{"compound": "CrMnAlSb", "space_group": "P21", "system": "(001) slab, 5.0 Å thin film", "method": "PET-OMat-S (machine-learned potential)", "surface energy [J/m²]": 0.8}
{"compound": "Hf2Te3S3", "system": "two-dimensional (2D) nanosheet, +1% in-plane biaxial strain", "method": "DFT (PBEsol)", "lattice constant a [Å]": 3.713, "lattice constant b [Å]": 5.962, "height between the outermost atoms [Å]": 6.421}